Calculated properties

With LDA on r²SCAN+rVV10 geometries, we obtain for an MFM capacitor at V = 0 (film: Pca21 Hf₀.₅Zr₀.₅O₂ (001), both electrodes: TiN (111) with Ti termination) (8 cation planes thick, ordered alloy, rock-salt TiN strained to fit the film, abrupt single-domain model, polarization counted from cubic fluorite, with 1/6 O removed for each outermost cation at its top interface) (remark: not checked against measurements; a band edge is near the Fermi level in r2SCAN+rVV10, so carriers may spill into the film; electrons in the film probably pin an interface's barrier; such voltages were far off in lab checks, mostly with the wrong sign) a built-in voltage (top electron barrier minus bottom, at zero displacement field) of 0.02 V. Calculations on ferroelectric t-PbZr₀.₅Ti₀.₅O₃(001) (P4mm) between (001)-oriented copper plates with no voltage across them (16 cation planes thick, ending in (Zr,Ti)O2 below and PbO above, ordered alloy, fcc Cu strained to fit the film, single domain) with PBEsol on r²SCAN+rVV10 geometries (remark: not checked against measurements; an interface reacted; a band edge may be pinned at the Fermi level; such voltages were far off in lab checks, mostly with the wrong sign) yield a built-in voltage (top electron barrier minus bottom, at zero displacement field) of 0.11 V. Calculations on a short-circuited Ru(0001)/Hf₀.₅Zr₀.₅O₂(111)/Ru(0001) capacitor with a polar Pca2_1 film (6 cation planes thick, ordered alloy, hcp Ru strained to fit the film, abrupt single-domain model, polarization counted from cubic fluorite, with W in place of the metal of the electrode's first plane at its top interface) with PBEsol on r²SCAN+rVV10 geometries (remark: not checked against measurements; such voltages were far off in lab checks, mostly with the wrong sign) yield a built-in voltage (top electron barrier minus bottom, at zero displacement field) of -0.44 V. Calculations on the W(110)/wz-Al₀.₆₇Sc₀.₃₃N(0001)/W(110) heterostructure under short-circuit conditions (8 cation planes thick, ordered alloy with zigzag chains of the rarer cation, bcc W strained to fit the film, abrupt single-domain model, with 2/3 N added for each outermost cation at its top interface) with RPBE on r²SCAN+rVV10 geometries (remark: not checked against measurements; an electrode reconstructed; such voltages were far off in lab checks, mostly with the wrong sign) yield a built-in voltage (top electron barrier minus bottom, at zero displacement field) of 0.71 V. With RPBE on r²SCAN+rVV10 geometries, we obtain for a shorted capacitor of wurtzite Al0.67Sc0.33N (0001) on Mo(110) and under Al(111) (8 cation planes thick, ordered alloy with zigzag chains of the rarer cation, bcc Mo and fcc Al strained to fit the film, abrupt single-domain model) (remark: not checked against measurements; an electrode reconstructed; such voltages were far off in lab checks, mostly with the wrong sign) a built-in voltage (top electron barrier minus bottom, at zero displacement field) of -0.17 V. With PBEsol on r²SCAN+rVV10 geometries, we obtain for (0001)-oriented wurtzite AlN between short-circuited titanium-terminated TiN(111) electrodes (8 cation planes thick, rock-salt TiN strained to fit the film, abrupt single-domain model, with 2/3 N added for each outermost cation at its top interface) (remark: not checked against measurements; an electrode reconstructed; such voltages were far off in lab checks, mostly with the wrong sign) a built-in voltage (top electron barrier minus bottom, at zero displacement field) of 0.66 V. With PBEsol on r²SCAN+rVV10 geometries, we obtain for a short-circuited Mo(110)/Hf₀.₅Zr₀.₅O₂(001)/Mo(110) capacitor with a polar Pca2_1 film (8 cation planes thick, ordered alloy, bcc Mo strained to fit the film, abrupt single-domain model, polarization counted from cubic fluorite, with 1/2 O added and 1/2 H added for each outermost cation at its top interface) (remark: not checked against measurements; such voltages were far off in lab checks, mostly with the wrong sign) a built-in voltage (top electron barrier minus bottom, at zero displacement field) of 0.09 V. With LDA on r²SCAN+rVV10 geometries, we obtain for a shorted capacitor of polar (Pca21) ZrO2 (001) between Mo(110) electrodes (8 cation planes thick, bcc Mo strained to fit the film, abrupt single-domain model, polarization counted from cubic fluorite, with 1 O added for each outermost cation at its top interface) (remark: not checked against measurements; such voltages were far off in lab checks, mostly with the wrong sign) a built-in voltage (top electron barrier minus bottom, at zero displacement field) of 0.14 V.